Calculated properties

## hexagonal Sn2V [#180]
PBEsol results
total magnetic moment per atom: 0.2 μ_B/atom

## orthorhombic CdGeCrO4 [#62]
PBE+U results
total magnetic moment per atom: 0.0 μ_B/atom

## cubic spinel cadmium chromite, spins alternating (001) planes
PBEsol results
total magnetic moment per atom: 0.0 μ_B/atom

## tetragonal Mn2YGe2C [#123], spins ferromagnetic
RPBE results
total magnetic moment per atom: 0.2 μ_B/atom

## rhombohedral Mn2NH [#166], on the lattice of Mn2NF
PBE results
total magnetic moment per atom: 1.6 μ_B/atom

## zincochromite (zinc chromite), spins ferromagnetic
r²SCAN results
total magnetic moment per atom: 0.9 μ_B/atom

## wolframite-type nickel tungstate, +1.5% biaxial strain in the (001) plane
mBJ results
total magnetic moment per atom: 0.3 μ_B/atom

## cohenite (iron carbide)
PBEsol results
total magnetic moment per atom: 1.2 μ_B/atom
experiment: saturation moment per atom 1.2 μB (cementite, 291 K, average per Fe atom at 18 C)

## IrNiCu [Fmm2]
r²SCAN results
remark: doubtful
total magnetic moment per atom: 0.5 μ_B/atom

## hexagonal WVSe4 [#187]
LDA results
total magnetic moment per atom: 0.1 μ_B/atom

## Na5MnSO2 [P4/mmm]
PBE results
total magnetic moment per atom: 0.4 μ_B/atom

## monoclinic PdVPt2Ge2Si2 [#6]
AM05 results
total magnetic moment per atom: 0.1 μ_B/atom